Calculated properties

Q: What does r²SCAN+U give for BeCo2O4 (Pnma)?
A: The compression modulus is 252 GPa.